Calculated properties

We ran binary-encounter-Bethe (BEB) theory on G0W0 levels//ωB97X-D3(BJ) on gaseous GeH2(NMe2)2 (name: bis(dimethylamino)germane) (remark: not checked against measurements) and found that its rate coefficient for ionization by electron impact (Maxwell–Boltzmann distribution, k_BT_e = 2 eV) is 7.3e-16 m³/s, its rate coefficient for ionization by electron impact (Maxwell–Boltzmann distribution, k_BT_e = 3 eV) is 5.1e-15 m³/s, its rate coefficient for ionization by electron impact (Maxwell–Boltzmann distribution, k_BT_e = 5 eV) is 3.1e-14 m³/s and its rate coefficient for ionization by electron impact (Maxwell–Boltzmann distribution, k_BT_e = 10 eV) is 1.5e-13 m³/s.
We ran binary-encounter-Bethe (BEB) theory on G0W0 levels//ωB97X-D3(BJ) on gaseous Cu(OiPr) (name: isopropoxocopper) (remark: not checked against measurements) and found that its rate coefficient for ionization by electron impact (Maxwell–Boltzmann distribution, k_BT_e = 2 eV) is 4.4e-16 m³/s, its rate coefficient for ionization by electron impact (Maxwell–Boltzmann distribution, k_BT_e = 3 eV) is 3.2e-15 m³/s, its rate coefficient for ionization by electron impact (Maxwell–Boltzmann distribution, k_BT_e = 5 eV) is 1.9e-14 m³/s and its rate coefficient for ionization by electron impact (Maxwell–Boltzmann distribution, k_BT_e = 10 eV) is 9.8e-14 m³/s.
When gaseous AsMe2 (name: dimethylarsenic) is calculated with binary-encounter-Bethe (BEB) theory on G0W0 levels//ωB97X-D3(BJ) (remark: not checked against measurements), the rate coefficient for ionization by electron impact (Maxwell–Boltzmann distribution, k_BT_e = 2 eV) is 5.6e-16 m³/s, the rate coefficient for ionization by electron impact (Maxwell–Boltzmann distribution, k_BT_e = 3 eV) is 3.6e-15 m³/s, the rate coefficient for ionization by electron impact (Maxwell–Boltzmann distribution, k_BT_e = 5 eV) is 1.9e-14 m³/s and the rate coefficient for ionization by electron impact (Maxwell–Boltzmann distribution, k_BT_e = 10 eV) is 8.8e-14 m³/s.
When gaseous SiMe2F(NHSiMe3) (name: fluorodimethyl(trimethylsilylamino)silane) is calculated with binary-encounter-Bethe (BEB) theory on G0W0 levels//ωB97X-D3(BJ) (remark: not checked against measurements), the rate coefficient for ionization by electron impact (Maxwell–Boltzmann distribution, k_BT_e = 2 eV) is 4.2e-16 m³/s, the rate coefficient for ionization by electron impact (Maxwell–Boltzmann distribution, k_BT_e = 3 eV) is 4e-15 m³/s, the rate coefficient for ionization by electron impact (Maxwell–Boltzmann distribution, k_BT_e = 5 eV) is 3e-14 m³/s and the rate coefficient for ionization by electron impact (Maxwell–Boltzmann distribution, k_BT_e = 10 eV) is 1.7e-13 m³/s.
When gaseous ZrO2 (name: zirconium dioxide) is calculated with binary-encounter-Bethe (BEB) theory on G0W0 levels//ωB97X-D3(BJ) (remark: not checked against measurements), the rate coefficient for ionization by electron impact (Maxwell–Boltzmann distribution, k_BT_e = 2 eV) is 4e-16 m³/s, the rate coefficient for ionization by electron impact (Maxwell–Boltzmann distribution, k_BT_e = 3 eV) is 2.9e-15 m³/s, the rate coefficient for ionization by electron impact (Maxwell–Boltzmann distribution, k_BT_e = 5 eV) is 1.6e-14 m³/s and the rate coefficient for ionization by electron impact (Maxwell–Boltzmann distribution, k_BT_e = 10 eV) is 7.2e-14 m³/s.
We ran binary-encounter-Bethe (BEB) theory on G0W0 levels//ωB97X-D3(BJ) on gaseous AlMe2(NHMe) (name: dimethyl(methylamido)aluminium) (remark: not checked against measurements) and found that its rate coefficient for ionization by electron impact (Maxwell–Boltzmann distribution, k_BT_e = 2 eV) is 4.4e-16 m³/s, its rate coefficient for ionization by electron impact (Maxwell–Boltzmann distribution, k_BT_e = 3 eV) is 3.5e-15 m³/s, its rate coefficient for ionization by electron impact (Maxwell–Boltzmann distribution, k_BT_e = 5 eV) is 2.2e-14 m³/s and its rate coefficient for ionization by electron impact (Maxwell–Boltzmann distribution, k_BT_e = 10 eV) is 1.1e-13 m³/s.
When gaseous W(OH)3 (name: trihydroxotungsten) is calculated with binary-encounter-Bethe (BEB) theory on G0W0 levels//ωB97X-D3(BJ) (remark: not checked against measurements; a ground state's spin is unsure), the rate coefficient for ionization by electron impact (Maxwell–Boltzmann distribution, k_BT_e = 2 eV) is 6.4e-16 m³/s, the rate coefficient for ionization by electron impact (Maxwell–Boltzmann distribution, k_BT_e = 3 eV) is 3.8e-15 m³/s, the rate coefficient for ionization by electron impact (Maxwell–Boltzmann distribution, k_BT_e = 5 eV) is 2e-14 m³/s and the rate coefficient for ionization by electron impact (Maxwell–Boltzmann distribution, k_BT_e = 10 eV) is 9e-14 m³/s.
When gaseous HfCl3(OMe) (name: trichloro(methoxo)hafnium) is calculated with binary-encounter-Bethe (BEB) theory on Hartree-Fock orbitals with an ωB97M-V threshold (remark: not checked against measurements), the rate coefficient for ionization by electron impact (Maxwell–Boltzmann distribution, k_BT_e = 2 eV) is 2.2e-16 m³/s.
We ran binary-encounter-Bethe (BEB) theory on G0W0 levels//ωB97X-D3(BJ) on gaseous TiCl4(py) (name: tetrachloro(pyridine)titanium) (remark: not checked against measurements) and found that its rate coefficient for ionization by electron impact (Maxwell–Boltzmann distribution, k_BT_e = 2 eV) is 6.5e-16 m³/s, its rate coefficient for ionization by electron impact (Maxwell–Boltzmann distribution, k_BT_e = 3 eV) is 6e-15 m³/s, its rate coefficient for ionization by electron impact (Maxwell–Boltzmann distribution, k_BT_e = 5 eV) is 4.1e-14 m³/s and its rate coefficient for ionization by electron impact (Maxwell–Boltzmann distribution, k_BT_e = 10 eV) is 2.1e-13 m³/s.
We ran binary-encounter-Bethe (BEB) theory on G0W0 levels//ωB97X-D3(BJ) on gaseous GaMe(NCO) (name: (isocyanato)(methyl)gallium) (remark: not checked against measurements) and found that its rate coefficient for ionization by electron impact (Maxwell–Boltzmann distribution, k_BT_e = 2 eV) is 3.3e-16 m³/s, its rate coefficient for ionization by electron impact (Maxwell–Boltzmann distribution, k_BT_e = 3 eV) is 2.4e-15 m³/s, its rate coefficient for ionization by electron impact (Maxwell–Boltzmann distribution, k_BT_e = 5 eV) is 1.4e-14 m³/s and its rate coefficient for ionization by electron impact (Maxwell–Boltzmann distribution, k_BT_e = 10 eV) is 7.4e-14 m³/s.
We ran binary-encounter-Bethe (BEB) theory on G0W0 levels//ωB97X-D3(BJ) on gaseous GaMe2Ph (name: dimethyl(phenyl)gallium) (remark: not checked against measurements) and found that its rate coefficient for ionization by electron impact (Maxwell–Boltzmann distribution, k_BT_e = 2 eV) is 8.2e-16 m³/s, its rate coefficient for ionization by electron impact (Maxwell–Boltzmann distribution, k_BT_e = 3 eV) is 6e-15 m³/s, its rate coefficient for ionization by electron impact (Maxwell–Boltzmann distribution, k_BT_e = 5 eV) is 3.6e-14 m³/s and its rate coefficient for ionization by electron impact (Maxwell–Boltzmann distribution, k_BT_e = 10 eV) is 1.8e-13 m³/s.
We ran binary-encounter-Bethe (BEB) theory on G0W0 levels//ωB97X-D3(BJ) on gaseous GeBr3I (name: tribromoiodogermane) (remark: not checked against measurements) and found that its rate coefficient for ionization by electron impact (Maxwell–Boltzmann distribution, k_BT_e = 2 eV) is 7.1e-16 m³/s, its rate coefficient for ionization by electron impact (Maxwell–Boltzmann distribution, k_BT_e = 3 eV) is 5.9e-15 m³/s, its rate coefficient for ionization by electron impact (Maxwell–Boltzmann distribution, k_BT_e = 5 eV) is 3.7e-14 m³/s and its rate coefficient for ionization by electron impact (Maxwell–Boltzmann distribution, k_BT_e = 10 eV) is 1.7e-13 m³/s.
When gaseous Mg(OMe) (name: methoxomagnesium) is calculated with binary-encounter-Bethe (BEB) theory on G0W0 levels//ωB97X-D3(BJ) (remark: not checked against measurements), the rate coefficient for ionization by electron impact (Maxwell–Boltzmann distribution, k_BT_e = 2 eV) is 8.1e-16 m³/s, the rate coefficient for ionization by electron impact (Maxwell–Boltzmann distribution, k_BT_e = 3 eV) is 4.3e-15 m³/s, the rate coefficient for ionization by electron impact (Maxwell–Boltzmann distribution, k_BT_e = 5 eV) is 2e-14 m³/s and the rate coefficient for ionization by electron impact (Maxwell–Boltzmann distribution, k_BT_e = 10 eV) is 7.7e-14 m³/s.
We ran binary-encounter-Bethe (BEB) theory on G0W0 levels//ωB97X-D3(BJ) on gaseous TiF(NH2) (name: amidofluorotitanium) (remark: not checked against measurements) and found that its rate coefficient for ionization by electron impact (Maxwell–Boltzmann distribution, k_BT_e = 2 eV) is 5.1e-16 m³/s, its rate coefficient for ionization by electron impact (Maxwell–Boltzmann distribution, k_BT_e = 3 eV) is 2.9e-15 m³/s, its rate coefficient for ionization by electron impact (Maxwell–Boltzmann distribution, k_BT_e = 5 eV) is 1.4e-14 m³/s and its rate coefficient for ionization by electron impact (Maxwell–Boltzmann distribution, k_BT_e = 10 eV) is 6.2e-14 m³/s.
We ran binary-encounter-Bethe (BEB) theory on G0W0 levels//ωB97X-D3(BJ) on gaseous Ge(MeCp)2 (name: bis(methylcyclopentadienyl)germanium) (remark: not checked against measurements) and found that its rate coefficient for ionization by electron impact (Maxwell–Boltzmann distribution, k_BT_e = 2 eV) is 1.9e-15 m³/s, its rate coefficient for ionization by electron impact (Maxwell–Boltzmann distribution, k_BT_e = 3 eV) is 1.2e-14 m³/s, its rate coefficient for ionization by electron impact (Maxwell–Boltzmann distribution, k_BT_e = 5 eV) is 6.1e-14 m³/s and its rate coefficient for ionization by electron impact (Maxwell–Boltzmann distribution, k_BT_e = 10 eV) is 2.7e-13 m³/s.
We ran binary-encounter-Bethe (BEB) theory on G0W0 levels//ωB97X-D3(BJ) on gaseous Ti(SMe)4 (name: tetrakis(methanethiolato)titanium) (remark: not checked against measurements) and found that its rate coefficient for ionization by electron impact (Maxwell–Boltzmann distribution, k_BT_e = 2 eV) is 1.5e-15 m³/s, its rate coefficient for ionization by electron impact (Maxwell–Boltzmann distribution, k_BT_e = 3 eV) is 1.1e-14 m³/s, its rate coefficient for ionization by electron impact (Maxwell–Boltzmann distribution, k_BT_e = 5 eV) is 5.9e-14 m³/s and its rate coefficient for ionization by electron impact (Maxwell–Boltzmann distribution, k_BT_e = 10 eV) is 2.7e-13 m³/s.
When gaseous BF(NH2) (name: amidofluoroboron) is calculated with binary-encounter-Bethe (BEB) theory on G0W0 levels//ωB97X-D3(BJ) (remark: not checked against measurements), the rate coefficient for ionization by electron impact (Maxwell–Boltzmann distribution, k_BT_e = 2 eV) is 1.5e-16 m³/s, the rate coefficient for ionization by electron impact (Maxwell–Boltzmann distribution, k_BT_e = 3 eV) is 1e-15 m³/s, the rate coefficient for ionization by electron impact (Maxwell–Boltzmann distribution, k_BT_e = 5 eV) is 6.4e-15 m³/s and the rate coefficient for ionization by electron impact (Maxwell–Boltzmann distribution, k_BT_e = 10 eV) is 3.4e-14 m³/s.
When gaseous Ge(SiMe3)Cl3 (name: trichloro(trimethylsilyl)germane) is calculated with binary-encounter-Bethe (BEB) theory on G0W0 levels//ωB97X-D3(BJ) (remark: not checked against measurements), the rate coefficient for ionization by electron impact (Maxwell–Boltzmann distribution, k_BT_e = 2 eV) is 5e-16 m³/s, the rate coefficient for ionization by electron impact (Maxwell–Boltzmann distribution, k_BT_e = 3 eV) is 4.8e-15 m³/s, the rate coefficient for ionization by electron impact (Maxwell–Boltzmann distribution, k_BT_e = 5 eV) is 3.5e-14 m³/s and the rate coefficient for ionization by electron impact (Maxwell–Boltzmann distribution, k_BT_e = 10 eV) is 1.9e-13 m³/s.
When gaseous CH3CHF (name: 1-fluoroethyl radical) is calculated with binary-encounter-Bethe (BEB) theory on G0W0 levels//ωB97X-D3(BJ) (remark: not checked against measurements), the rate coefficient for ionization by electron impact (Maxwell–Boltzmann distribution, k_BT_e = 2 eV) is 1.3e-16 m³/s, the rate coefficient for ionization by electron impact (Maxwell–Boltzmann distribution, k_BT_e = 3 eV) is 9.6e-16 m³/s, the rate coefficient for ionization by electron impact (Maxwell–Boltzmann distribution, k_BT_e = 5 eV) is 6.4e-15 m³/s and the rate coefficient for ionization by electron impact (Maxwell–Boltzmann distribution, k_BT_e = 10 eV) is 3.7e-14 m³/s.
We ran binary-encounter-Bethe (BEB) theory on G0W0 levels//ωB97X-D3(BJ) on gaseous Zn(vinyl)2 (name: divinylzinc) (remark: not checked against measurements) and found that its rate coefficient for ionization by electron impact (Maxwell–Boltzmann distribution, k_BT_e = 2 eV) is 4.2e-16 m³/s, its rate coefficient for ionization by electron impact (Maxwell–Boltzmann distribution, k_BT_e = 3 eV) is 3.2e-15 m³/s, its rate coefficient for ionization by electron impact (Maxwell–Boltzmann distribution, k_BT_e = 5 eV) is 1.9e-14 m³/s and its rate coefficient for ionization by electron impact (Maxwell–Boltzmann distribution, k_BT_e = 10 eV) is 9.5e-14 m³/s.
We ran binary-encounter-Bethe (BEB) theory on G0W0 levels//ωB97X-D3(BJ) on gaseous YH2(NH2) (name: amidodihydridoyttrium) (remark: not checked against measurements) and found that its rate coefficient for ionization by electron impact (Maxwell–Boltzmann distribution, k_BT_e = 2 eV) is 6.2e-16 m³/s, its rate coefficient for ionization by electron impact (Maxwell–Boltzmann distribution, k_BT_e = 3 eV) is 4e-15 m³/s, its rate coefficient for ionization by electron impact (Maxwell–Boltzmann distribution, k_BT_e = 5 eV) is 2.1e-14 m³/s and its rate coefficient for ionization by electron impact (Maxwell–Boltzmann distribution, k_BT_e = 10 eV) is 8.4e-14 m³/s.
We ran binary-encounter-Bethe (BEB) theory on G0W0 levels//ωB97X-D3(BJ) on gaseous AsMe2(NCO) (name: (isocyanato)dimethylarsine) (remark: not checked against measurements) and found that its rate coefficient for ionization by electron impact (Maxwell–Boltzmann distribution, k_BT_e = 2 eV) is 3.4e-16 m³/s, its rate coefficient for ionization by electron impact (Maxwell–Boltzmann distribution, k_BT_e = 3 eV) is 2.8e-15 m³/s, its rate coefficient for ionization by electron impact (Maxwell–Boltzmann distribution, k_BT_e = 5 eV) is 1.8e-14 m³/s and its rate coefficient for ionization by electron impact (Maxwell–Boltzmann distribution, k_BT_e = 10 eV) is 9.9e-14 m³/s.
When gaseous BCl2(OEt) (name: dichloro(ethoxy)borane) is calculated with binary-encounter-Bethe (BEB) theory on G0W0 levels//ωB97X-D3(BJ) (remark: not checked against measurements), the rate coefficient for ionization by electron impact (Maxwell–Boltzmann distribution, k_BT_e = 2 eV) is 1.9e-16 m³/s, the rate coefficient for ionization by electron impact (Maxwell–Boltzmann distribution, k_BT_e = 3 eV) is 2.1e-15 m³/s, the rate coefficient for ionization by electron impact (Maxwell–Boltzmann distribution, k_BT_e = 5 eV) is 1.7e-14 m³/s and the rate coefficient for ionization by electron impact (Maxwell–Boltzmann distribution, k_BT_e = 10 eV) is 9.7e-14 m³/s.
When gaseous WCl5(NHtBu) (name: (tert-butylamido)pentachlorotungsten) is calculated with binary-encounter-Bethe (BEB) theory on Hartree-Fock orbitals with an ωB97M-V threshold (remark: not checked against measurements), the rate coefficient for ionization by electron impact (Maxwell–Boltzmann distribution, k_BT_e = 2 eV) is 4.3e-16 m³/s, the rate coefficient for ionization by electron impact (Maxwell–Boltzmann distribution, k_BT_e = 3 eV) is 4.3e-15 m³/s, the rate coefficient for ionization by electron impact (Maxwell–Boltzmann distribution, k_BT_e = 5 eV) is 3.4e-14 m³/s and the rate coefficient for ionization by electron impact (Maxwell–Boltzmann distribution, k_BT_e = 10 eV) is 2e-13 m³/s.
When gaseous B(tBu)Cl2 (name: (tert-butyl)dichloroborane) is calculated with binary-encounter-Bethe (BEB) theory on G0W0 levels//ωB97X-D3(BJ) (remark: not checked against measurements), the rate coefficient for ionization by electron impact (Maxwell–Boltzmann distribution, k_BT_e = 2 eV) is 2.9e-16 m³/s, the rate coefficient for ionization by electron impact (Maxwell–Boltzmann distribution, k_BT_e = 3 eV) is 3.1e-15 m³/s, the rate coefficient for ionization by electron impact (Maxwell–Boltzmann distribution, k_BT_e = 5 eV) is 2.3e-14 m³/s and the rate coefficient for ionization by electron impact (Maxwell–Boltzmann distribution, k_BT_e = 10 eV) is 1.3e-13 m³/s.
When gaseous MoCl(CO)3 (name: tricarbonylchloromolybdenum) is calculated with binary-encounter-Bethe (BEB) theory on G0W0 levels//ωB97X-D3(BJ) (remark: not checked against measurements), the rate coefficient for ionization by electron impact (Maxwell–Boltzmann distribution, k_BT_e = 2 eV) is 5.7e-16 m³/s, the rate coefficient for ionization by electron impact (Maxwell–Boltzmann distribution, k_BT_e = 3 eV) is 4e-15 m³/s, the rate coefficient for ionization by electron impact (Maxwell–Boltzmann distribution, k_BT_e = 5 eV) is 2.4e-14 m³/s and the rate coefficient for ionization by electron impact (Maxwell–Boltzmann distribution, k_BT_e = 10 eV) is 1.2e-13 m³/s.
When gaseous Pb(OH) (name: hydroxolead) is calculated with binary-encounter-Bethe (BEB) theory on G0W0 levels//ωB97X-D3(BJ) (remark: not checked against measurements; too low, as an outer core shell is left out), the rate coefficient for ionization by electron impact (Maxwell–Boltzmann distribution, k_BT_e = 2 eV) is 1.1e-15 m³/s, the rate coefficient for ionization by electron impact (Maxwell–Boltzmann distribution, k_BT_e = 3 eV) is 4.9e-15 m³/s, the rate coefficient for ionization by electron impact (Maxwell–Boltzmann distribution, k_BT_e = 5 eV) is 1.9e-14 m³/s and the rate coefficient for ionization by electron impact (Maxwell–Boltzmann distribution, k_BT_e = 10 eV) is 6.8e-14 m³/s.
We ran binary-encounter-Bethe (BEB) theory on G0W0 levels//ωB97X-D3(BJ) on gaseous Ir(acac)3 (name: tris(acetylacetonato)iridium) (remark: not checked against measurements) and found that its rate coefficient for ionization by electron impact (Maxwell–Boltzmann distribution, k_BT_e = 2 eV) is 2.6e-15 m³/s, its rate coefficient for ionization by electron impact (Maxwell–Boltzmann distribution, k_BT_e = 3 eV) is 1.6e-14 m³/s, its rate coefficient for ionization by electron impact (Maxwell–Boltzmann distribution, k_BT_e = 5 eV) is 8.6e-14 m³/s and its rate coefficient for ionization by electron impact (Maxwell–Boltzmann distribution, k_BT_e = 10 eV) is 4.1e-13 m³/s.
We ran binary-encounter-Bethe (BEB) theory on G0W0 levels//ωB97X-D3(BJ) on gaseous NiMe (name: methylnickel) (remark: not checked against measurements) and found that its rate coefficient for ionization by electron impact (Maxwell–Boltzmann distribution, k_BT_e = 2 eV) is 3.9e-16 m³/s, its rate coefficient for ionization by electron impact (Maxwell–Boltzmann distribution, k_BT_e = 3 eV) is 2.4e-15 m³/s, its rate coefficient for ionization by electron impact (Maxwell–Boltzmann distribution, k_BT_e = 5 eV) is 1.3e-14 m³/s and its rate coefficient for ionization by electron impact (Maxwell–Boltzmann distribution, k_BT_e = 10 eV) is 5.7e-14 m³/s.
We ran binary-encounter-Bethe (BEB) theory on G0W0 levels//ωB97X-D3(BJ) on gaseous GeMe(NH2)3 (name: triamino(methyl)germane) (remark: not checked against measurements) and found that its rate coefficient for ionization by electron impact (Maxwell–Boltzmann distribution, k_BT_e = 2 eV) is 4.4e-16 m³/s, its rate coefficient for ionization by electron impact (Maxwell–Boltzmann distribution, k_BT_e = 3 eV) is 3.4e-15 m³/s, its rate coefficient for ionization by electron impact (Maxwell–Boltzmann distribution, k_BT_e = 5 eV) is 2.1e-14 m³/s and its rate coefficient for ionization by electron impact (Maxwell–Boltzmann distribution, k_BT_e = 10 eV) is 1.1e-13 m³/s.
When gaseous Ru(CO)4(OH2) (name: aquatetracarbonylruthenium) is calculated with binary-encounter-Bethe (BEB) theory on G0W0 levels//ωB97X-D3(BJ) (remark: not checked against measurements), the rate coefficient for ionization by electron impact (Maxwell–Boltzmann distribution, k_BT_e = 2 eV) is 9.1e-16 m³/s, the rate coefficient for ionization by electron impact (Maxwell–Boltzmann distribution, k_BT_e = 3 eV) is 5.3e-15 m³/s, the rate coefficient for ionization by electron impact (Maxwell–Boltzmann distribution, k_BT_e = 5 eV) is 2.8e-14 m³/s and the rate coefficient for ionization by electron impact (Maxwell–Boltzmann distribution, k_BT_e = 10 eV) is 1.4e-13 m³/s.
We ran binary-encounter-Bethe (BEB) theory on G0W0 levels//ωB97X-D3(BJ) on gaseous Mn(CF3)(CO)4 (name: tetracarbonyl(trifluoromethyl)manganese) (remark: not checked against measurements) and found that its rate coefficient for ionization by electron impact (Maxwell–Boltzmann distribution, k_BT_e = 2 eV) is 3.1e-16 m³/s, its rate coefficient for ionization by electron impact (Maxwell–Boltzmann distribution, k_BT_e = 3 eV) is 2.4e-15 m³/s, its rate coefficient for ionization by electron impact (Maxwell–Boltzmann distribution, k_BT_e = 5 eV) is 1.7e-14 m³/s and its rate coefficient for ionization by electron impact (Maxwell–Boltzmann distribution, k_BT_e = 10 eV) is 1e-13 m³/s.